Calculated properties

crystal	space group	system	measured	functional	Hill shear modulus [GPa]	polycrystalline Young's modulus (Hill) [GPa]	C11 [GPa]	C12 [GPa]	C13 [GPa]	C33 [GPa]
SnSi2	No. 164	-	-	GFN1-xTB (tight binding)	28.76	75.51	105.5	44.56	43.29	133.9
CdS	No. 154	at the lattice parameters of HgS	unstrained CdS (P63mc): shear modulus 15 GPa, Young's modulus 45 GPa	PET-MAD-S 1.6+D3(BJ) (machine-learned potential)	23.23	59.86	72.85	26.98	34.37	92.01